When solid Cr(C9H12O3)(CO)3 (C9H12O3 has SMILES COc1cc(OC)cc(OC)c1) (crystal of discrete molecules packed in R3c, 2 f.u. in the primitive cell) is calculated with rev-vdW-DF2, the average Cr-C bond distance is 2.113 angstrom, the shortest non-bonded C...H distance between molecules is 2.75 angstrom, the shortest non-bonded O...H distance between molecules is 2.61 angstrom and the shortest nonbonded C...C distance between molecules is 3.47 angstrom.